r²SCAN run on hexagonal Ti4PbC3 (P63/mmc) finished: formation energy = -0.85 eV per atom
r²SCAN run on monoclinic La18Mn8AlSb36 (C2) finished: volume = 29.7 Å³ per atom
r²SCAN run on Li2Zn3Ga (R-3m), (01-12) surface finished: surface energy = 0.86 J/m²
the study of a defect (r2SCAN, against HSE06's band edges) run on orthorhombic GeO (P212121), Ga_{i} defect finished: defect's formation energy in mid-gap, under the growth that favours it = 3.04 eV, interstitial's formation energy in mid-gap, from its element = 1.92 eV